Task: estimate the r²SCAN result for LaMn3Ni3 (P63/mmc).
Answer: largest atomic moment 3.98 μB, magnetisation 0.00 T, size of the spin polarisation at Fermi level 0.0 % and lead of parallel spins over the best other order -33 meV per magnetic atom

Task: estimate the PBE result for K2RuCl6 (Fm-3m).
Answer: largest atomic moment 1.26 μB, magnetisation 0.09 T, size of the spin polarisation at Fermi level 100 % and lead of parallel spins over the best other order 17 meV per magnetic atom

Q: What does PBE give for full-Heusler Rh$_2$MnSi?
A: The largest atomic moment is 3.61 μB, the magnetisation is 1.02 T, the size of the spin polarisation at Fermi level is 22 % and the lead of parallel spins over the best other order is 61 meV per magnetic atom.

Task: estimate the r²SCAN result for La2Cr2As2O3 (I4/mmm).
Answer: largest atomic moment 2.43 μB, magnetisation 0.00 T and lead of parallel spins over the best other order -221.9 meV per magnetic atom

Task: estimate the r²SCAN result for BeNi$_3$S$_4$ (P$\bar{4}$m2) (remark: the magnetic order is undecided).
Answer: largest atomic moment 0.42 μB, magnetisation 0.00 T, size of the spin polarisation at Fermi level 0.0 % and lead of parallel spins over the best other order -1 meV per magnetic atom

Task: estimate the r²SCAN result for FeHfF6 (P-1).
Answer: largest atomic moment 3.45 μB, magnetisation 0.00 T and lead of parallel spins over the best other order -1 meV per magnetic atom

Q: What does PBE give for CuBr$_2$Cl$_4$ (P$\bar{1}$)?
A: The largest atomic moment is 0.42 μB, the magnetisation is 0.00 T and the lead of parallel spins over the best other order is -5.8 meV per magnetic atom.

Task: estimate the r²SCAN result for CsRe$_2$P$_2$ (I4/mmm).
Answer: largest atomic moment 0.21 μB, magnetisation 0.06 T, size of the spin polarisation at Fermi level 6 % and lead of parallel spins over the best other order 0.0 meV per magnetic atom

Q: What does r²SCAN give for Mo$_4$Ni$_5$Si$_3$ (P2/m)?
A: The largest atomic moment is 0.11 μB, the magnetisation is 0.04 T, the size of the spin polarisation at Fermi level is 3 % and the lead of parallel spins over the best other order is 0.0 meV per magnetic atom.

Q: What does r2SCAN+U+rVV10 give for Rb$_3$Mo$_2$Cl$_9$ (R3m)?
A: The largest atomic moment is 2.04 μB, the magnetisation is 0.00 T and the lead of parallel spins over the best other order is -54 meV per magnetic atom.

Task: estimate the r2SCAN+U result for Cs2CrCl6 (Fm-3m) (remark: the magnetic order is undecided).
Answer: largest atomic moment 2.06 μB, magnetisation 0.09 T and lead of parallel spins over the best other order 1 meV per magnetic atom

Task: estimate the r²SCAN result for Li3NiH6 (Fm-3m).
Answer: largest atomic moment 0.51 μB, magnetisation 0.14 T and size of the spin polarisation at Fermi level 24 %

Q: What does r²SCAN give for TiMn (Pm$\bar{3}$m)?
A: The largest atomic moment is 2.10 μB, the magnetisation is 0.39 T and the size of the spin polarisation at Fermi level is 73 %.

Task: estimate the r²SCAN result for Cs4Cu3F10 (C2).
Answer: largest atomic moment 0.75 μB, magnetisation 0.11 T and lead of parallel spins over the best other order 2 meV per magnetic atom

Task: estimate the r²SCAN result for chromium tetrafluoride (P4$_1$2$_1$2).
Answer: largest atomic moment 1.54 μB, magnetisation 0.39 T and lead of parallel spins over the best other order 1.5 meV per magnetic atom

Q: What does r²SCAN give for FeInO3 (R3m)?
A: The largest atomic moment is 3.68 μB, the magnetisation is 0.00 T and the lead of parallel spins over the best other order is -283 meV per magnetic atom.